{"compound": "K2AmTe3O12", "space_group": "R-3m", "method": "r²SCAN", "magnitude of the spin contribution to the americium magnetic moment in the presence of SOC [μ_B]": 4.38}
{"compound": "CrNi2O24P6Ti3", "space_group": "No. 146", "method": "r2SCAN+U", "effective electron mass in the c direction [m0]": 19}
{"compound": "Ag4Ba3Zn2", "space_group": "No. 12", "method": "r²SCAN", "reflectance at a wavelength of 450 nm [%]": 61, "reflectance at a wavelength of 550 nm [%]": 61, "reflectance at a wavelength of 633 nm [%]": 63, "reflectance at a wavelength of 650 nm [%]": 64}
{"compound": "La2PdCu3", "space_group": "Fmmm", "method": "r²SCAN", "imaginary part of the interband dielectric function at 3 eV": 11, "imaginary part of the interband dielectric function at 5 eV": 5.5}